First-principles data

1. (100) triclinic AgV2O6 surface (P-1, triclinic), thickness t = 6.9 Å: DFT (r2SCAN) (remark: doubtful) largest atomic spin magnetic moment 0.456 μ_B
2. orthorhombic In5N2PAs2 (Imm2, orthorhombic), neutral point defect Vac(N), supercell size: 30 atoms: hybrid DFT (HSE06) density of states N(E) averaged over approximately EF ± 0.4 eV 0.117 states/eV per atom
3. orthorhombic Na2FrP (Pmmn, orthorhombic): DFT-PBEsol E_f -0.26 eV/atom
4. monoclinic Pt8Fe2Mn (C2/m, monoclinic): DFT (r2SCAN) unit-cell parameter a 13.91 Å, unit-cell parameter b 3.928 Å, c 6.205 Å, density 17.62 g/cm^3, mean NN distance 2.666 Å, interaxial angle β in the conventional cell 106.3 degrees
5. rhombohedral Ga5In2PAs6 (R3m, rhombohedral), neutral point defect O(i), 42-atom supercell, elemental reference states: DFT (LDA) (remark: doubtful: it includes the strain energy of another functional's geometry) defect formation enthalpy ΔHf -1.44 eV
6. scheelite calcium tungstate: MACE-MPA-0 (machine-learned potential) modulus of rigidity (Hill average) 12.85 GPa, polycrystalline Young's modulus (Hill) 36.30 GPa, second-order elastic constant C11 122.0 GPa, second-order elastic constant C12 59.77 GPa, second-order elastic constant C13 40.25 GPa, second-order elastic constant C33 103.2 GPa; vs experiment: shear modulus 37.41 GPa (tetragonal, 293 K, Hill average of single-crystal elastic constants), Young's modulus 96 GPa, C11 141 GPa (scheelite, single crystal, 298 K), C12 55.4 GPa (single crystal, 293 K), C13 39.2 GPa (tetragonal, single crystal, 298 K), C33 127 GPa (tetragonal, single crystal, 298 K)
7. tetragonal ordered InAs0.75Sb0.25 (I-42m, tetragonal): revPBE0 (remark: doubtful: the k-mesh, or the interpolation on it, may be too coarse) calculated largest gap near EF 0.669 eV, calculated occupied-unoccupied gap 0.669 eV
8. LaPd5Al2 (I4/mmm): DFT (r2SCAN) atomic volume 16.5 A^3/atom
9. LaPdGa2Si (Imm2), (100) surface, 12.5 Å film: hybrid DFT (HSE06) (remark: doubtful: it includes the strain energy of another functional's geometry) surface energy γ 1.22 J/m2
10. (11-20) rhombohedral VTaHfC2 surface (R3m, rhombohedral), thickness t = 7.8 Å: DFT-PBEsol density of states N(E) averaged over approximately EF ± 0.2 eV 0.585 states/eV per atom
11. HfGeO4 (P4/nbm), Sc substituting for Hf, 1 in 8: DFT (LDA) (remark: doubtful: it includes the strain energy of another functional's geometry) ΔE_sub 2.62 eV
12. cubic PtCaSi (P2_13, cubic): SevenNet-l3i5 (machine-learned potential) E_f -0.98 eV/atom
13. tetragonal InN (indium nitride) (P4_2/mnm, tetragonal): DFT (r2SCAN) second-order elastic constant C44 45.73 GPa, Hill-averaged Poisson ratio 0.337, theoretical Vickers hardness (Hv, empirical model) 7.164 GPa, longitudinal wave speed cL in a polycrystal 5.434 km/s, transverse sound velocity vt of the polycrystalline aggregate 2.693 km/s, Debye temperature (elastic) 354.6 K; vs experiment: InN (P63mc): Vickers hardness 11.2 GPa; InN (wurtzite, P63mc): Debye temperature 660 K (calorimetric, calorimetry)
14. TaNbW6S12Se4 (Imm2): r²SCAN+D3(BJ) atomic volume 18.9 A^3/atom
15. orthorhombic AlLa2Si (Pmc2_1, orthorhombic), neutral point defect Al(La) (7-fold site), 32-atom supercell, elemental reference states: hybrid DFT (HSE06) (remark: doubtful: it includes the strain energy of another functional's geometry) defect formation enthalpy ΔHf 2.12 eV
16. rhombohedral La4SrBa2O9 (R3, rhombohedral): hybrid DFT (HSE06) energy of mixing ΔE_mix (reference states: Ba3La4O9 and Sr3La4O9, both in space group R3) -1.128 meV per atom
17. (100) orthorhombic MnMg2Se3 surface (Imm2, orthorhombic), thickness t = 4.2 Å: optPBE-vdW (remark: not the ground state) EA 4.28 eV
18. monoclinic LiSO3F (lithium fluorosulfonate) (C2/m, monoclinic), ultrathin sheet, 2L: r²SCAN+rVV10 IP 8.45 eV
19. Co2ZnGe (P4/mmm), Pd substituting for Co, 1 in 16: DFT (r2SCAN) DOS spin polarization near EF 3.19 %, cell spin magnetic moment 8.935 μ_B, largest atomic spin magnetic moment 0.892 μ_B
20. Ir3PtCu4 (C2/m): hybrid DFT (HSE06) bulk modulus B 233 GPa
21. tetragonal AgPt4 (I4/m, tetragonal): DFT (r2SCAN) atomic volume 15.6 A^3/atom
22. (110) tetragonal Al4Ni2RhIr surface (P4/mmm, tetragonal), thickness t = 8.3 Å: hybrid DFT (HSE06) work function 4.88 eV
23. hexagonal Mo2CSi (P-6m2, hexagonal): DFT-PBEsol density of states N(E) averaged over approximately EF ± 0.2 eV 0.403 states/eV per atom, mean magnitude of the group velocity on the Fermi surface 4.189 10⁵ m/s, modulus of rigidity (Hill average) 159.0 GPa, polycrystalline Young's modulus (Hill) 399.9 GPa, second-order elastic constant C11 421.1 GPa, second-order elastic constant C12 179.2 GPa
24. TiMoS2Se2 (P3m1), neutral Mo vacancy, 24-atom cell: DFT (r2SCAN) (remark: doubtful: the cell, or its vacuum, may be too small for this result) density of states N(E) averaged over approximately EF ± 0.4 eV 0.429 states/eV per atom